First-principles data

At the r²SCAN level, ruthenium(IV) oxide (No. 12) shows a stiffness coefficient c11 of 284 GPa, a stiffness coefficient c12 of 156 GPa, a stiffness coefficient c13 of 154 GPa, a stiffness coefficient c22 of 449 GPa, a stiffness coefficient c23 of 129 GPa and a stiffness coefficient c33 of 175 GPa.
At the r²SCAN level, AgNpO2(SeO3) (P-1) shows a stiffness coefficient c44 of 14.4 GPa, a stiffness coefficient c55 of 16.7 GPa, a stiffness coefficient c66 of 21.9 GPa, a stiffness coefficient c14 of -1.5 GPa, a stiffness coefficient c15 of 6.3 GPa and a stiffness coefficient c16 of -2.7 GPa.
According to r2SCAN+rVV10, potassium diselenide (No. 189) has a stiffness coefficient c11 of 33.3 GPa, a stiffness coefficient c12 of 17.1 GPa, a stiffness coefficient c13 of 11.4 GPa, a stiffness coefficient c33 of 28.1 GPa and a stiffness coefficient c44 of 11.6 GPa.
At the r2SCAN+U level, Na₂FeCl₄ (No. 55) shows a stiffness coefficient c11 of 55.4 GPa, a stiffness coefficient c12 of 24.3 GPa, a stiffness coefficient c13 of 17.5 GPa, a stiffness coefficient c22 of 42.0 GPa, a stiffness coefficient c23 of 22.9 GPa and a stiffness coefficient c33 of 55.0 GPa.
According to r²SCAN, V6Zn (R-3) has a stiffness coefficient c11 of 225 GPa, a stiffness coefficient c12 of 85.6 GPa, a stiffness coefficient c13 of 104 GPa, a stiffness coefficient c33 of 213 GPa, a stiffness coefficient c44 of 47.8 GPa and a stiffness coefficient c14 of 2.7 GPa.
At the r2SCAN+rVV10 level, LaSbS₂Br₂ (No. 14) shows a stiffness coefficient c44 of 13.2 GPa, a stiffness coefficient c55 of 13.3 GPa, a stiffness coefficient c66 of 23.3 GPa, a stiffness coefficient c15 of -0.9 GPa, a stiffness coefficient c25 of 0.4 GPa and a stiffness coefficient c35 of -0.3 GPa.
At the r2SCAN+rVV10 level, phosphorus pentasulfide (No. 2) shows a stiffness coefficient c24 of -2.2 GPa, a stiffness coefficient c25 of -0.3 GPa, a stiffness coefficient c26 of -2.5 GPa, a stiffness coefficient c34 of 1.3 GPa, a stiffness coefficient c35 of -0.4 GPa and a stiffness coefficient c36 of -0.2 GPa.
According to r²SCAN, Pd₂Au₃Sn₈ (No. 10) has a stiffness coefficient c11 of 120 GPa, a stiffness coefficient c12 of 71.1 GPa, a stiffness coefficient c13 of 50.1 GPa, a stiffness coefficient c22 of 81.3 GPa, a stiffness coefficient c23 of 67.1 GPa and a stiffness coefficient c33 of 137 GPa.
According to r²SCAN, Sr₂AgSn₆ (No. 38) has a stiffness coefficient c44 of 22.5 GPa, a stiffness coefficient c55 of 20.9 GPa and a stiffness coefficient c66 of 33.6 GPa.
According to r²SCAN, ZrTi₄Ir (No. 12) has a stiffness coefficient c11 of 232 GPa, a stiffness coefficient c12 of 89.4 GPa, a stiffness coefficient c13 of 82.3 GPa, a stiffness coefficient c22 of 214 GPa, a stiffness coefficient c23 of 105 GPa and a stiffness coefficient c33 of 215 GPa.
At the r²SCAN level, YPd₂GeSi (No. 107) shows a stiffness coefficient c11 of 196 GPa, a stiffness coefficient c12 of 72.5 GPa, a stiffness coefficient c13 of 115 GPa, a stiffness coefficient c33 of 209 GPa, a stiffness coefficient c44 of 59.6 GPa and a stiffness coefficient c66 of 38.9 GPa.
At the r²SCAN level, Sc₂ZrRu₃Si₃ (No. 38) shows a stiffness coefficient c11 of 226 GPa, a stiffness coefficient c12 of 123 GPa, a stiffness coefficient c13 of 138 GPa, a stiffness coefficient c22 of 336 GPa, a stiffness coefficient c23 of 104 GPa and a stiffness coefficient c33 of 327 GPa.
According to r2SCAN+U, Sr₂Fe(CO₃)F₅ (No. 14) has a stiffness coefficient c44 of 14.4 GPa, a stiffness coefficient c55 of 28.6 GPa, a stiffness coefficient c66 of 33.2 GPa, a stiffness coefficient c15 of -2.4 GPa, a stiffness coefficient c25 of 5.0 GPa and a stiffness coefficient c35 of 13.5 GPa.
According to r2SCAN+rVV10, La₆P₃OS₂ (No. 12) has a stiffness coefficient c46 of -7.7 GPa.
According to r2SCAN+U, La₂NiIrO₆ (No. 14) has a stiffness coefficient c46 of 1.4 GPa.
At the r2SCAN+rVV10 level, C₂₄H₂₁F₂NO₃ (No. 1) shows a stiffness coefficient c45 of -0.4 GPa, a stiffness coefficient c46 of 0.4 GPa and a stiffness coefficient c56 of -0.9 GPa.
According to r²SCAN, MgHfZnIn (No. 47) has a stiffness coefficient c11 of 152 GPa, a stiffness coefficient c12 of 69.9 GPa, a stiffness coefficient c13 of 60.5 GPa, a stiffness coefficient c22 of 159 GPa, a stiffness coefficient c23 of 40.6 GPa and a stiffness coefficient c33 of 140 GPa.
At the r²SCAN level, La3Zn2In3 (Cmcm) shows a stiffness coefficient c11 of 102 GPa, a stiffness coefficient c12 of 34.4 GPa, a stiffness coefficient c13 of 32.7 GPa, a stiffness coefficient c22 of 95.4 GPa, a stiffness coefficient c23 of 24.2 GPa and a stiffness coefficient c33 of 109 GPa.
According to r²SCAN, GdNiGe₃ (No. 65) has a stiffness coefficient c11 of 196 GPa, a stiffness coefficient c12 of 63.1 GPa, a stiffness coefficient c13 of 46.9 GPa, a stiffness coefficient c22 of 258 GPa, a stiffness coefficient c23 of 52.4 GPa and a stiffness coefficient c33 of 181 GPa.
At the r2SCAN+rVV10 level, Ba₂GeO₂Te₂ (No. 11) shows a stiffness coefficient c46 of 0.7 GPa.
According to r²SCAN, wurtz-stannite AgCd₂GaS₄ has a stiffness coefficient c44 of 15.6 GPa, a stiffness coefficient c55 of 16.5 GPa and a stiffness coefficient c66 of 17.7 GPa.
According to r²SCAN, SrSnO3 (P21/c) has a stiffness coefficient c11 of 222 GPa, a stiffness coefficient c12 of 67.2 GPa, a stiffness coefficient c13 of 79.8 GPa, a stiffness coefficient c22 of 194 GPa, a stiffness coefficient c23 of 83.3 GPa and a stiffness coefficient c33 of 223 GPa.
At the r²SCAN level, YMgGa₂ (No. 123) shows a stiffness coefficient c11 of 125 GPa, a stiffness coefficient c12 of 20.0 GPa, a stiffness coefficient c13 of 42.4 GPa, a stiffness coefficient c33 of 140 GPa, a stiffness coefficient c44 of 58.3 GPa and a stiffness coefficient c66 of 59.2 GPa.
According to r²SCAN, CaMnAl₁₁ (No. 12) has a stiffness coefficient c44 of 50.5 GPa, a stiffness coefficient c55 of 44.4 GPa, a stiffness coefficient c66 of 45.2 GPa, a stiffness coefficient c15 of -1.8 GPa, a stiffness coefficient c25 of -5.7 GPa and a stiffness coefficient c35 of 0.3 GPa.
At the r²SCAN level, VIrSi (No. 62) shows a stiffness coefficient c11 of 295 GPa, a stiffness coefficient c12 of 115 GPa, a stiffness coefficient c13 of 132 GPa, a stiffness coefficient c22 of 381 GPa, a stiffness coefficient c23 of 163 GPa and a stiffness coefficient c33 of 441 GPa.
At the r²SCAN level, Mn₃Ir₄Al (No. 47) shows a stiffness coefficient c44 of 92.9 GPa, a stiffness coefficient c55 of 149 GPa and a stiffness coefficient c66 of 153 GPa.
At the r²SCAN level, Rb₂Cr₂UO₁₀ (No. 2) shows a stiffness coefficient c11 of 27.6 GPa, a stiffness coefficient c12 of 13.6 GPa, a stiffness coefficient c13 of 13.1 GPa, a stiffness coefficient c22 of 44.7 GPa, a stiffness coefficient c23 of 14.3 GPa and a stiffness coefficient c33 of 43.3 GPa.
At the r²SCAN level, CsSbF6 (R-3) shows a stiffness coefficient c15 of -0.8 GPa.
At the r²SCAN level, Ca2BN2F (Pnma) shows a stiffness coefficient c44 of 14.2 GPa, a stiffness coefficient c55 of 45.1 GPa and a stiffness coefficient c66 of 39.0 GPa.
According to r2SCAN+U, LaCuFeO₄(O₂) (No. 1) has a stiffness coefficient c44 of 24.9 GPa, a stiffness coefficient c55 of 25.4 GPa, a stiffness coefficient c66 of 29.2 GPa, a stiffness coefficient c14 of 0.8 GPa, a stiffness coefficient c15 of -7.7 GPa and a stiffness coefficient c16 of -6.6 GPa.
At the r2SCAN+rVV10 level, BaAs₂F₈ (No. 12) shows a stiffness coefficient c46 of -8.5 GPa.
According to r²SCAN, LaZrZn₄ (No. 191) has a stiffness coefficient c11 of 170 GPa, a stiffness coefficient c12 of 45.0 GPa, a stiffness coefficient c13 of 45.7 GPa, a stiffness coefficient c33 of 127 GPa and a stiffness coefficient c44 of 40.6 GPa.